First-principles data

a-SnO2-GeO2-WO3 (30 mol% GeO2 and 11 mol% WO3, balance SnO2) by r2SCAN meta-GGA (remark: a learned potential made the glass) => ε_s 12.1
amorphous In86Si14 oxide by r²SCAN+rVV10 (remark: a learned potential made the glass) => gravimetric density 6.281 g/cm3, modulus of elasticity 103 GPa, cation coordination number (mean) 5.41, mean bond distance 2.102 Å, per-atom formation energy -1.97 eV atom⁻¹
a-Ge16Sb28Se29Te27 by r²SCAN with HSE06's shift (remark: a learned potential made the glass) => n at 1550 nm 4.191
amorphous Ge19Te47Se34 by r²SCAN with HSE06's shift (remark: a learned potential made the glass) => n at 1550 nm 3.621
a-Hf0.77Al0.23OxNy (N/(N+O) = 0.43) by r²SCAN+rVV10 (remark: a learned potential made the glass) => gravimetric density 8.873 g/cm3, modulus of elasticity 166 GPa, cation coordination number (mean) 5.65, mean bond distance 2.088 Å, per-atom formation energy -2.73 eV atom⁻¹
amorphous In65Zn18Ga11Sn6 oxide by r²SCAN with HSE06's shift (remark: a learned potential made the glass) => n at 633 nm 2.127
a-Na2O-SiO2-Al2O3 (25.4 mol% Na2O and 23.9 mol% Al2O3, balance SiO2) by r²SCAN+rVV10 (remark: a learned potential made the glass) => gravimetric density 2.484 g/cm3, modulus of elasticity 66.1 GPa, cation coordination number (mean) 4.54, mean bond distance 2.000 Å, per-atom formation energy -2.89 eV atom⁻¹
a-In0.5Zn0.35Ga0.15O1.325 by r²SCAN with HSE06's shift (remark: a learned potential made the glass) => n at 633 nm 2.110
a-Ga2O3-SiO2-SnO2-MgO (25.1 mol% SnO2, 19.8 mol% Ga2O3 and 19.2 mol% MgO, balance SiO2) by r²SCAN+rVV10 (remark: a learned potential made the glass) => gravimetric density 4.311 g/cm3, modulus of elasticity 106 GPa, cation coordination number (mean) 4.76, mean bond distance 1.901 Å, per-atom formation energy -2.35 eV atom⁻¹
amorphous B15Fe74Nb11 alloy by r2SCAN meta-GGA (remark: a learned potential made the glass) => gravimetric density 7.614 g/cm3, mean coordination number 12.3, mean bond distance 2.551 Å, per-atom formation energy 0.0578 eV atom⁻¹
a-La2O3-HfO2-Al2O3 (29.5 mol% La2O3 and 22 mol% Al2O3, balance HfO2) by r²SCAN with HSE06's shift (remark: a learned potential made the glass) => calculated Tauc bandgap E_g 5.70 eV, n at 633 nm 1.963
a-Ta2O5-La2O3 (44 mol% La2O3, balance Ta2O5) by r2SCAN meta-GGA (remark: a learned potential made the glass) => ε_s 20.5